First-principles data

optB86b-vdW gives a neutral Sn self-interstitial in tetragonal Si2GeSn (space group P-4m2) (under +2% of biaxial strain in the (001) plane, 32-atom cell, from the pure elements) (remark: doubtful: it includes the strain energy of another functional's geometry) an E_f of 3.20 eV. DFT (PBEsol) predicts that neutral N at an interstitial site in tetragonal ditungsten boride (space group I4/mcm) (under -2% of biaxial strain in the (001) plane, 24-atom cell, B-rich) (remark: doubtful: it includes the strain energy of another functional's geometry) has an E_f of 1.98 eV. DFT (PBE) gives a neutral P vacancy in In2PAs (space group R3m) (28-atom cell, from the pure elements) an E_f of 2.44 eV. DFT (PBEsol) gives a neutral Al vacancy defect (5-fold site) in tetragonal BaAl4 (space group I4/mmm) (under +1.5% of biaxial strain in the (001) plane, 25-atom cell, Al-rich) (remark: doubtful: it includes the strain energy of another functional's geometry) an E_f of 1.25 eV. DFT (PBE) predicts that a neutral Ce vacancy in CeAgZnAs2 (space group P3m1) (30-atom cell, from the pure elements) has an E_f of 2.89 eV. SevenNet-0 (machine-learned potential) predicts that a neutral Si vacancy defect (site 2 of 2) in monoclinic Sn3GeSi2N8 (space group Pm) (28-atom cell, from the pure elements) has an E_f of 10.16 eV. vdW-DF-C09 gives a neutral Ag-on-Hf antisite (next to 4 Ag and 8 Hf) in Hf2AgCd (space group P4mm) (under -1.5% of biaxial strain in the (001) plane, 32-atom cell, from the pure elements) (remark: doubtful: it includes the strain energy of another functional's geometry) an E_f of 0.95 eV. PET-OMat-S+D3(BJ) (machine-learned potential) gives a neutral Li vacancy defect in trigonal lithium aluminum disulfide (space group P3m1) (36-atom cell, from the pure elements) an E_f of 3.35 eV. DFT (PBEsol) predicts that a neutral P-on-In antisite defect (next to 1 N) in rhombohedral In2NP (space group R3m) (28-atom cell, from the pure elements) has an E_f of -0.44 eV. PBE+D3 predicts that a neutral Ge vacancy (4-fold site) in γ-Ge3N4 (space group Fd-3m) (28-atom cell, Ge-rich) (remark: doubtful: it includes the strain energy of another functional's geometry) has an E_f of 8.36 eV. DFT (PBE) predicts that a neutral Mg vacancy defect (site 5 of 7) in orthorhombic Mg14SiBi (space group Amm2) (32-atom cell, from the pure elements) (remark: doubtful) has an E_f of 0.52 eV. PBE+D3(BJ) predicts that a neutral W vacancy in WMoS2Te2 (space group P3m1) (24-atom cell, from the pure elements) has an E_f of 3.53 eV.